Compound; Symmetry; Theory; Result
rhombohedral InTiSe2; R3m; r2SCAN; "nearest neighbours (Ti–Se) 2.56 Å; nearest neighbours (In–Se) 3.36 Å"
monoclinic Sr2MnSn2O8; C2/m; r²SCAN+U shifted to the HSE06 gap; "refractive index at 589 nm (nearly perpendicular to the bc plane) 1.93; refractive index at 589 nm (along b) 2.02; refractive index at 589 nm (at 6° from c) 2.03"
hexagonal Zr3Au4Ge2; P-62m; r2SCAN; resistivity times mean free path along worst axis 36.6 ×10⁻¹⁶ Ω m²
hexagonal YCu2Al; P63/mmc; r2SCAN; "width of hyperbolic range 0.00 eV; mean interband ε2 from 800 to 2500 nm 24"